Calculated properties

1. chalcopyrite ZGP, ruthenium dopant on a zinc site, 1/8 substitution: mTASK computed ε(lowest unoccupied) − ε(highest occupied) 0.000 eV
2. AuInTe2 in No. 60, neutral indium monovacancy, supercell size: 32 atoms, reference: pure elements: r2SCAN+rVV10+SOC (remark: doubtful: it includes the strain energy of another functional's geometry) formation enthalpy 2.50 eV
3. Hf2Ta2C3 in No. 12: GGA-PBEsol θD from the mean sound velocity 470.6 K
4. HfFeGe in No. 139, (100) facet, thickness t = 3.7 Å: PBEsol+SOC surface energy per unit area 2.29 J/m^2
5. CaMnC2O6 in No. 148, silver dopant on a calcium site, 1/4 substitution: r²SCAN computed largest gap near EF 2.828 eV, computed ε(lowest unoccupied) − ε(highest occupied) 0.000 eV
6. PtAl4Si in No. 123, neutral platinum-on-aluminum antisite, 24-atom supercell: SCAN+rVV10 average DOS within approximately ±0.4 eV of the Fermi level 0.295 states/eV per atom
7. PtGeS in No. 29, (010) facet, thickness t = 11.8 Å: GGA-PBEsol surface energy per unit area 1.59 J/m^2
8. Sr6Pt2Au in No. 162: r2SCAN+rVV10 mean atomic volume 38.2 Å^3/atom
9. PdNiF6 in R-3, (11-20) surface, 7.4 Å film: HSE computed band gap 3.03 eV
10. SmSeO3Cl in Pnma: GGA-PBEsol maximum atom-resolved spin moment 4.918 Bohr magnetons
11. In4N3P in No. 156: r²SCAN average DOS within approximately ±0.4 eV of the Fermi level 0.072 states/eV per atom
12. ordered BaS0.25Se0.75 in No. 166, (11-20) facet, thickness t = 4.6 Å: PET-MAD-S 1.6 (machine-learned potential) surface energy per unit area 0.58 J/m^2